DFT results

1. Nb atom adsorbed on free-standing graphene containing a divacancy with 4 O-for-C substitutions around its edge: HSE06+rVV10 on r2SCAN+rVV10 geometries (remark: the same calculation in r2SCAN+rVV10 missed its lab check) relative energy of the permeation transition state (reference: isolated atom) -2.78 eV, relative energy of the pass-through transition state (zero: adatom on pristine sheet) -1.58 eV
2. 4H-SiC(0001) surface with each outermost Si atom capped by a single H, reaction Si-H* + MoOCl4 → Si-MoOCl3* + HCl, 0.98 nm² supercell: r2SCAN+rVV10 (remark: this method missed its lab check on barriers; a lower path may exist; a spin crossing wasn't calculated; an electron probably moves on adsorption; on the hexagonally stacked one of this polytype's two terraces) barrier height measured from the adsorbed state 2.63 eV
3. free-standing (111) slab of polar orthorhombic (Pca21) HfO2 with 8 cation layers, polar axis [001], no adsorbates: r2SCAN+rVV10 (remark: not checked against measurements) film-center polar displacement along the bulk polar direction divided by the bulk polar displacement 75 %, absolute in-plane polar displacement of the cations with respect to the anions at mid-film 0.220 Å, mid-slab polar offset of cations from anions in the direction of the positive surface 0.063 Å
4. pristine amorphous InGaZnO4, etch step Br2(g) → Br (on 1 In and 1 Zn) + Br (on 1 O) (Br2 breaking its Br-Br bond), 1.16 nm² surface cell: transition-state theory on RPBE//r2SCAN+rVV10 (remark: not checked against measurements; a lower path may exist; one patch of a glass that a learned potential made) log10 of the rate constant of crossing the barrier in s⁻¹ (from an intermediate, 25 °C) 4.3, log10 of the rate constant of crossing the barrier in s⁻¹ (from an intermediate, 250 °C) 7.8, log10 of the rate constant of crossing the barrier in s⁻¹ (from an intermediate, 600 °C) 9.6
5. substrate-free Hf0.5Zr0.5O2 film 10 cation layers thick, cut parallel to the (112) plane of the tetragonal P42/nmc crystal, indexing cell: 3.6 × 3.6 × 5.2 Å, cation order: alternating Hf/Zr planes, adsorbates: none: r2SCAN+rVV10 (remark: not checked against measurements; it may have no barrier to the lower form; only metastable) average cation Bader charge in cation layer 1 from the surface (averaged over both surfaces) 2.60 e, average cation Bader charge in cation layer 2 from the surface (averaged over both surfaces) 2.64 e, average cation Bader charge in cation layer 3 from the surface (averaged over both surfaces) 2.68 e, average cation Bader charge in cation layer 4 from the surface (averaged over both surfaces) 2.68 e, average cation Bader charge in cation layer 5 from the surface (averaged over both surfaces) 2.68 e
6. 3C-SiC crystal (F-43m) with 1.5×10²¹ indium atoms per cubic centimeter incorporated on 3.12% of its carbon sites, non-SOC calculation, ordered array of neutral impurities, host at its undoped r2SCAN lattice constants: r²SCAN (remark: not checked against measurements) calculated mean energy of the minority-spin In p level in the gap (above the valence band edge) 1.78 eV, calculated bottom of the minority-spin In p level in the gap (above the valence band edge) 1.41 eV, calculated top of the minority-spin In p level in the gap (above the valence band edge) 2.08 eV, filling of the minority-spin In p level in the gap 66 %, share on In of the minority-spin In p level in the gap 31 %
7. ZB InAs, Fe on the In site (FeIn), neutral charge state, spin moment 5 μB, defect density 1×10²⁰ cm⁻³: HSE06 (partly with r2SCAN force constants) + T-matrix and Boltzmann transport (remark: the same calculation in r2SCAN missed its lab check; leaves out scattering by the defect's spin or reorientation) κL (300 K, boundary MFP 20 nm) 3.04 W/mK, κL (300 K, boundary MFP 100 nm) 6.60 W/mK, κL (300 K, boundary MFP 1000 nm) 13.5 W/mK
8. amorphous SiO2 with 4.1 OH per nm², band of the O-H stretch of OH bonded to Si (2 modes per cell) at the reacting site before the step O-H* + Si2Cl6 → O-Si(SiCl3)Cl2* + HCl (SiCl3 = trichlorosilyl), 1.5 nm² cell: r2SCAN+rVV10 (remark: such values missed their lab check in r2SCAN+rVV10; one small patch, and a learned potential made the glass) intensity-weighted centroid of the harmonic frequencies 3842 cm-1, anharmonic wavenumber estimated from a Morse potential 3657 cm-1, harmonic vibrational frequency upon H-to-D isotopic substitution 2798 cm-1